The (010) surface of Na2ZnPH in P21/m (9.9 Å film) was studied in PBEsol, where its EA equals 2.3 eV.

Within PBEsol, the (101) tetragonal Ti1 Zn1 Zr4 surface in P4/mmm, tetragonal (6.0 Å film) is found to have a surface energy γ of 2.0 J/m².

Within r2SCAN, the (001) orthorhombic Mo6 Nb1 Ta2 W3 surface in Immm, orthorhombic (20.1 Å film) is found to have a surface energy γ of 3.1 J/m².

the (10-10) hexagonal Ag1 Al1 Y1 surface in P-62m, hexagonal (12.4 Å film) was studied in HSE06, where its density of states within about 0.2 eV of the Fermi energy equals 0.556 states/eV per atom.

rhombohedral Au1 Bi6 Pd1 in R-3, rhombohedral was studied in PET-OMAD-S (machine-learned potential), where its enthalpy of formation equals -0.1 eV atom⁻¹.

the (110) tetragonal Hf4 Pd1 surface in I4/mmm, tetragonal (6.8 Å film) was studied in BLYP, where its density of states within about 0.2 eV of the Fermi energy equals 1.178 states/eV per atom.

Within r²SCAN+rVV10, osmium replacing iron in orthorhombic Fe1 Ge1 Mn1 in Pmmn, orthorhombic (1 in 8) (remark: doubtful: it includes the strain energy of another functional's geometry) is found to have an energy of substitution of 0.6 eV.

Gadolinium replacing yttrium (14-fold site) in orthorhombic C1 Te1 Y3 in Cmcm, orthorhombic (1 in 18) was studied in r2SCAN (remark: doubtful), where its cell spin magnetic moment equals 7.214 Bohr magnetons.

the (110) orthorhombic Co1 Pt3 surface in Pmmm, orthorhombic (6.6 Å film) was studied in PBEsol, where its magnetic moment per atom equals 0.8 μB/atom.

Manganese replacing nickel (site 4 of 4) in rhombohedral Ni4 Pd3 in R3m, rhombohedral (25% Mn) was studied in PBEsol+DMFT, where its largest long-lived d-shell local moment in the paramagnetic state equals 3.686 Bohr magnetons and its largest instantaneous d-electron local moment equals 3.827 Bohr magnetons.

the (11-20) rhombohedral ordered Sr0.5Ca0.5F surface in R-3m, rhombohedral (12.3 Å film) was studied in PBEsol, where its density of states within about 0.2 eV of the Fermi energy equals 0.306 states/eV per atom.

Within HSE12s, the (110) tetragonal Ga2 Rh3 V1 surface in P4/mmm, tetragonal (6.0 Å film) is found to have a work function of 4.6 eV.

The (11-20) surface of ScIn2N3 in P3m1 (5.2 Å film) was studied in TASK, where its EA equals 2.8 eV.

Cu4ZnHgGe2S2Se6 in Cm was studied in LC-ωPBE, where its computed E_gap equals 5.5 eV.

Al5InGa2Te4Se4 in Pm was studied in HSE06+D3, where its computed E_gap equals 1.5 eV.

Within r²SCAN+SOC, zirconium replacing niobium in Cr3Si-type Nb3Rh (1 in 24) (remark: doubtful: it includes the strain energy of another functional's geometry) is found to have an energy of substitution of 0.0 eV.

the (010) orthorhombic O1 Ti6 surface in Cmmm, orthorhombic (12.2 Å film) was studied in r2SCAN, where its density of states within about 0.2 eV of the Fermi energy equals 0.979 states/eV per atom.

rhombohedral Co1 Cu2 Ni1 in R-3m, rhombohedral was studied in TM, where its magnetic moment per atom equals 0.5 μB/atom.

Zinc replacing cobalt (site 1 of 2) in monoclinic Co2 La1 Y1 in C2, monoclinic (1 in 14) was studied in vdW-DF-cx, where its density of states within about 0.4 eV of the Fermi energy equals 1.217 states/eV per atom.

the (110) tetragonal Ga1 Ti3 Zn2 surface in P4/mmm, tetragonal (4.0 Å film) was studied in r²SCAN+D3(BJ)+SOC, where its work function equals 3.8 eV.

the (100) tetragonal Ga2 Mg1 Sr1 Zn1 surface in I-4m2, tetragonal (8.7 Å film) was studied in HSE12s, where its work function equals 3.5 eV.

A (100) film of Ba3Al2GeSi (about 11 Å thick (on the ordered crystal's own axes), with Mg for the outermost Al) was studied in vdW-DF2, where its work function equals 2.3 eV.

cubic Ag1 Au1 Sc1 Y1 in F-43m, cubic was studied in r2SCAN, where its volume per atom equals 22 Å³/atom.

orthorhombic Co1 Fe2 Ni1 Pt2 in Amm2, orthorhombic was studied in MACE-MPA-0 (machine-learned potential), where its ΔH_mix relative to FeCoPt (P63/mmc) and FeNiPt (P63/mmc) equals -1.287 meV atom⁻¹.

The neutral zinc vacancy in tetragonal Ni6 Ti1 Zn1 in P4/mmm, tetragonal (32-atom cell, from the pure elements) was studied in PBEsol, where its defect formation enthalpy ΔH_f equals 2.6 eV.

Within OFR2, triclinic I2 Nb1 S1 Se1 in P-1, triclinic is found to have a hole effective mass (harmonic mean over directions) of 1.541 m_e.

A neutral silver-on-tin antisite in tetragonal Ag2 Cu1 Se4 Sn1 in I-42m, tetragonal (32-atom cell, from the pure elements) was studied in mBEEF (remark: doubtful: it includes the strain energy of another functional's geometry), where its defect formation enthalpy ΔH_f equals 2.0 eV.

Within MACE-MPA-0+D3(BJ) (machine-learned potential), tantalum replacing yttrium (site 1 of 2) in bixbyite yttrium sesquioxide (1 in 16) is found to have an energy of substitution of 2.7 eV.

Within LAK, the (100) orthorhombic ordered Ga0.5Al0.5N surface in Pna2_1, orthorhombic (8.2 Å film) (remark: doubtful: it includes the strain energy of another functional's geometry) is found to have a surface energy γ of 2.1 J/m².

Within PET-OMat-S (machine-learned potential), Ca4GeS5 in I4 is found to have a volume per atom of 23 Å³/atom.

orthorhombic B4 Ir5 Sc2 in Fmmm, orthorhombic was studied in HSEsol, where its density of states within about 0.4 eV of the Fermi energy equals 0.226 states/eV per atom.

Within PBEsol, the (010) monoclinic C1 La1 O1 surface in C2/m, monoclinic (7.9 Å film) is found to have an ionization potential of 4.5 eV.